DFT-r2SCAN predicts that 2H delafossite CoAgO2 (+1.5% biaxial strain in the (0001) plane) (remark: without LO-TO splitting) has a highest optical phonon frequency at Γ of 671 cm-1.

PBE+D3(BJ) predicts that ZnGeS3 in R3m has a calculated bandgap energy of 0.00 eV.

CHGNet 0.3.0 (machine-learned potential) gives AgHf2 in I4/mmm (remark: doubtful: it relaxed to a cell whose proportions differ from the given one's by over 8%) a volume of 20.5 A^3/atom.

PET-OMat-S (machine-learned potential) predicts that AlGaN2 in P3m1 (-1.2% biaxial strain in the (0001) plane) has a volume of 11.0 A^3/atom.

DFT-PBEsol gives HfCs2S3 in P21/m (-1.5% uniaxial strain along [001]) a cell parameter a of 8.301 Å, a b-axis length of 3.866 Å, a unit-cell parameter c of 10.65 Å, a mass density of 5.289 g/cm³, a mean NN distance of 2.754 Å and a minimum first-shell coordination distance d_min of Hf of 2.386 Å.

PW91 gives cubic double perovskite AlSr2SbO6 (+2.25% uniaxial strain along [110]) a calculated bandgap energy of 1.73 eV.

DFT-PBEsol gives Ti2PbCaO6 in Pmm2 a volume of 12.6 A^3/atom.

WC predicts that Sc4GaN5 in I4/m (remark: doubtful) has an electron effective mass m* of 0.34 m_0.

DFT (LDA) predicts that AlGa2As3 in Imm2 (-2% biaxial strain in the (001) plane) has a volume of 21.8 A^3/atom.

rev-vdW-DF2 predicts that AlPSe4 in I222 has a volume of 27.6 A^3/atom.

PBE+U gives Al2GaGd2 in Fdd2 a cell parameter a of 10.21 Å, a b-axis length of 14.97 Å and a unit-cell parameter c of 5.989 Å.

HSE06@PBE gives GeSi5 in P3m1 (-1% uniaxial strain along [0001]) a calculated smallest direct gap of 1.665 eV.

revPBE predicts that ZrTiC2 in P4/mmm has a Debye temperature from elastic constants of 772.3 K.

GFN1-xTB (tight binding) predicts that Mo4S5Se3 in P3m1 (remark: doubtful: it relaxed to a cell whose proportions differ from the given one's by over 8%) has an electron effective mass m* of 0.93 m_0.

DFT-PBE predicts that Cr2CO in R-3m (on the lattice of V2CO) has an electronic DOS in a window of about ±0.2 eV centered on the Fermi energy of 0.943 states/eV per atom, a ⟨vF⟩ of 1.924 10⁵ m/s, a spin polarization near the Fermi level of 65.94 % and a maximum spin magnetic moment on a single atom of 1.629 μ_B.

CHGNet 0.3.0 (machine-learned potential) gives PtCu in P4/mmm a volume of 13.9 A^3/atom.